crystal; case; theory; remark; result
alpha-cristobalite SiO₂(101) with 4.9 surface OCH₃ sites/nm²; MoCl5 adsorbed, surface cell area 1.63 nm²; rev-vdW-DF2//r2SCAN+rVV10; not checked against measurements; molecular adsorption energy (negative if bound) -0.61 eV
non-crystalline HfO₂ with 6.7 surface OH groups per square nanometer; "reaction O-H* + Hf(OtBu)4 → O-Hf(OtBu)3* + tBuOH (Hf(OtBu)4 = tetrakis(tert-butoxo)hafnium) at a full inhibitor layer of (dimethylamino)trimethylsilane (bound by SiMe3(NMe2) + H* → SiC3H9* + C2H7N; 2.5 per nm²), surface cell area 1.19 nm²"; rev-vdW-DF2//r2SCAN+rVV10; "not checked against measurements; a surface atom is drawn up, over an unknown barrier; an unconfirmed saddle; crowded by its periodic images; one patch of a glass that a learned potential made; the top may be a constrained point on the way into the layer"; activation energy from the adsorbed state 1.58 eV
bare molybdenum(110); "reaction AlCl3 → AlCl* + Cl* + Cl* at a full inhibitor layer of butanethiol (bound by BuSH → C4H9S* + ½ H2; 5.9 per nm²), surface cell area 1.54 nm²"; optB88-vdW//r2SCAN+rVV10; "not checked against measurements; from a constrained structure, not a true saddle; the inhibitors move aside, over an unknown barrier; the top may be a constrained point on the way into the layer"; apparent activation energy relative to the separated reactants 1.86 eV
β-Si3N4(0001) with 6.0 Si-H and 6.0 NH per nm²; reaction Si-H* + RuCp2 → Si-Ru(C5H5)* + CpH (RuCp2 = bis(cyclopentadienyl)ruthenium), 1.50 nm² cell; r2SCAN+rVV10; -; newly formed Ru-Si bond length in the product 2.34 Å
bare ruthenium(0001); "reaction C2H5S* + H2 → C2H6S + H* at a full inhibitor layer of diethyl sulfide (bound by Et2S → C2H5S* + C2H5*; 2.5 per nm²), surface cell area 1.57 nm²"; r2SCAN+rVV10; the reference surface relaxed to a lower form; partial charge of the reacting S atom at the transition state from Bader analysis -0.26 e
TiN(100) (clean surface); "RuO4 adsorbed on a full inhibitor layer of butyltrihydroxysilane (bound by Si(nBu)(OH)3 → SiC4H11O3* + ½ H2; 5.6 per nm²), surface cell area 1.78 nm²"; transition-state theory on rev-vdW-DF2//r2SCAN+rVV10; "not checked against measurements; with estimated vibrations"; "Arrhenius desorption activation energy of the intact molecule at 250 °C 0.37 eV; log10 of the molecular desorption rate constant in s⁻¹ at 150 °C 11.0; log10 of the molecular desorption rate constant in s⁻¹ at 250 °C 11.8; log10 of the molecular desorption rate constant in s⁻¹ at 350 °C 12.4"
bare tungsten(110); "tris(tert-butoxy)(hydroxy)silane adsorbed on a full inhibitor layer of butanethiol (bound by BuSH → C4H9S* + ½ H2; 6.1 per nm²), less one molecule per cell,, 1.48 nm² surface unit cell, gas-phase pressure of 10 Pa"; transition-state theory on rev-vdW-DF2//r2SCAN+rVV10; "not checked against measurements; the reference layer relaxed to a lower form; with estimated vibrations"; log₁₀ of the equilibrium fractional surface coverage of the undissociated molecule at 250 °C, reactions excluded -10.3
bare TiSi₂(001) in the C54 phase; "reaction Hf(NMe2)4 → C8H23HfN4* + H* (by C-H scission; Hf(NMe2)4 = tetrakis(dimethylamido)hafnium) at a full inhibitor layer of (dimethylamino)trimethylsilane (bound by SiMe3(NMe2) → SiC3H9* + C2H6N*; 1.3 per nm²), 1.57 nm² surface unit cell, gas-phase pressure of 10 Pa"; transition-state theory on optB88-vdW//r2SCAN+rVV10; "not checked against measurements; the slab has a lower form; with estimated vibrations"; "Arrhenius Ea of the reaction from the adsorbed state at 250 °C 0.92 eV; log10[k(250 °C)/s⁻¹] for the adsorbed precursor state reacting -0.8; log10 kr (reverse reaction, kr in s⁻¹) at 250 °C 9.9; log10 of the reactive sticking coefficient at 250 °C -12.2"
a-MoO₃ with 4.1 OH/nm² (Mo native oxide model); "reaction O-H* + Ru(tmm)(CO)3 → O-Ru(CO)3(tmm·H)* (Ru(tmm)(CO)3 = tricarbonyl(trimethylenemethane)ruthenium) at a full inhibitor layer of butanethiol (bound by BuSH + OH* → C4H9S* + H2O; 4.1 per nm²), less one molecule per cell,, surface cell area 1.46 nm²"; HSE06-D3(BJ)//r2SCAN+rVV10; "not checked against measurements; one patch of a glass that a learned potential made"; energy of the adsorbed products relative to the separated reactants -0.21 eV
bare copper(100); "reaction [C4H9S]* + Hf(NMe2)4 → NMe2* + [C4H9S]Hf(NMe2)3 (Hf(NMe2)4 = tetrakis(dimethylamido)hafnium) at a full inhibitor layer of butanethiol (bound by BuSH → C4H9S* + ½ H2; 5.9 per nm²), less one molecule per cell,, surface cell area 1.01 nm²"; r2SCAN+rVV10; "not checked against measurements; a surface atom is drawn up, over an unknown barrier; an inhibitor lifts off the surface, over an unknown barrier; from a constrained structure, not a true saddle; the reference layer relaxed to a lower form"; "apparent activation energy relative to the separated reactants 2.51 eV; activation energy from the adsorbed state 3.18 eV"
clean platinum (111) versus OH-terminated amorphous SiO₂ (4.1 OH/nm²); initial uptake of bis(2,4-dimethylpentadienyl)ruthenium with no inhibitor, under 10 Pa of precursor; transition-state theory on optB88-vdW//r2SCAN+rVV10 (no better than guessing on published processes); "r2SCAN+rVV10 missed its lab check on sticking probabilities; first steps on ideal surfaces, not a film's selectivity; one patch of a glass that a learned potential made; the limits are for a further step that takes 1 s or no time; the slab has a lower form; this approach missed its lab check on selectivity; uptake on Pt(111) may be too high; uptake on SiO2 is rough"; "lower bound on the orders of magnitude by which uptake is faster on Pt(111) than on SiO₂ at 150 °C 0.0; upper limit of the common logarithm of the uptake rate on Pt(111) divided by that on SiO₂, 150 °C 6.0"
Co(0001) with 1 ML of H in fcc hollow sites; reaction Ru(tmm)(CO)3 → Ru(tmm)(CO)2* + CO* (Ru(tmm)(CO)3 = tricarbonyl(trimethylenemethane)ruthenium), surface cell area 0.84 nm²; RPBE//r2SCAN+rVV10; not checked against measurements; ΔEr for forming the adsorbed products from the non-interacting reactants, with the surface annealed 2.04 eV
amorphous WO₃ slab with a surface OH density of 4.1 per nm², modeling the native oxide on tungsten; "reaction O-H* + HfCl4 → O-HfCl3* + HCl at a full inhibitor layer of 3-hexyne (bound by hexyne + H* → C6H11*; 2.7 per nm²), surface cell area 1.46 nm²"; optB88-vdW//r2SCAN+rVV10; "not checked against measurements; from a constrained structure, not a true saddle; one patch of a glass that a learned potential made; the products lie above the transition state"; "apparent activation energy relative to the separated reactants 0.47 eV; TS energy on the inhibited surface relative to that on the uninhibited surface, each at its best site 1.26 eV"
pristine cubic TaN(100), distorted; "reaction RuCpEt(CO)2 → C9H9O2Ru* + H* (by C-H scission, with the H going to the surface's N; RuCpEt(CO)2 = dicarbonyl(cyclopentadienyl)(ethyl)ruthenium), surface cell area 1.54 nm²"; rev-vdW-DF2//r2SCAN+rVV10; "not checked against measurements; a structure isn't fully relaxed; its electronic state is in doubt; the ideal slab's distortion is peculiar to this cell"; ΔEr for forming the adsorbed products from the non-interacting reactants, with the surface annealed -1.65 eV
Si(100)-(2×1):NH₂,H (one pair per dimer, NH₂ confined to one side of the dimer row); reaction N-H* + MoOCl4 → N-MoOCl3* + HCl, surface cell area 1.18 nm²; HSE06-D3(BJ)//r2SCAN+rVV10; "r2SCAN+rVV10 missed its lab check on barriers; an electron probably moves on adsorption; the path was followed in a higher electronic state"; activation energy from the adsorbed state 0.90 eV
hydroxylated ZrO₂(-111) in the monoclinic phase, with 4.5 bridging OH/nm²; "reaction [C2H5O]* + MoCl5 → Cl* + [C2H5O]MoCl4 at a full inhibitor layer of ethanol (bound by EtOH + OH* → C2H5O* + H2O; 4.5 per nm²), less one molecule per cell,, 1.33 nm² surface unit cell, gas-phase pressure of 10 Pa"; transition-state theory on r2SCAN+rVV10; "not checked against measurements; no saddle was found; the products lie above the transition state; with estimated vibrations"; log10 of the reactive sticking coefficient at 400 °C 0.0
non-crystalline Al₂O₃ with 7.2 surface OH groups per square nanometer; "MoCl5 adsorbed on a full inhibitor layer of octylphosphonic acid (bound by OctPO3H2 → OctPO3H2*; 4.5 per nm²), less one molecule per cell,, surface cell area 1.11 nm²"; optB88-vdW//r2SCAN+rVV10; "not checked against measurements; one patch of a glass that a learned potential made; the reference layer relaxed to a lower form; the slab has a lower form"; molecular adsorption energy (negative if bound) -1.27 eV
wurtzite CoO(0001) with 5.7 bridging OH per nm² (a model of cobalt's native oxide); bis(tert-butylimido)bis(dimethylamido)molybdenum adsorbed, 1.40 nm² cell; transition-state theory on HSE06-D3(BJ)//r2SCAN+rVV10; not checked against measurements; "Arrhenius desorption activation energy of the intact molecule at 250 °C 1.52 eV; log10 of the molecular desorption rate constant in s⁻¹ at 150 °C 5.0; log10 of the molecular desorption rate constant in s⁻¹ at 250 °C 8.5; log10 of the molecular desorption rate constant in s⁻¹ at 350 °C 10.9; log10 of the molecular desorption rate constant in s⁻¹ at 450 °C 12.5"
2×1 reconstruction of the Si₀.₅Ge₀.₅ (100) surface terminated with one hydrogen per dimerized atom; reaction Si-H* + MoF6 → Si-MoF5* + HF, surface cell area 1.22 nm²; optB88-vdW//r2SCAN+rVV10; "r2SCAN+rVV10 missed its lab check on barriers; a higher saddle may lie on the way; a structure isn't fully relaxed; an electron probably moves on adsorption; one random arrangement of the alloy"; activation energy from the adsorbed state 1.31 eV
bare Cu(111) versus hydroxylated hexagonal La2O3(0001), with 10.0 OH per nm²; initial uptake of (cyclopentadienyl)tris(dimethylamido)hafnium with no inhibitor, under 10 Pa of precursor; transition-state theory on rev-vdW-DF2//r2SCAN+rVV10 (no better than guessing on published processes); "this method missed its lab check on sticking probabilities; first steps on ideal surfaces, not a film's selectivity; the slab has a lower form; this approach missed its lab check on selectivity; uptake on Cu(111) may be too high"; "log10 of the uptake selectivity for Cu(111) over La₂O₃ (ratio of rates) at 150 °C -0.9; log10 of the uptake selectivity for Cu(111) over La₂O₃ (ratio of rates) at 250 °C -0.2; log10 of the uptake selectivity for Cu(111) over La₂O₃ (ratio of rates) at 350 °C 0.3"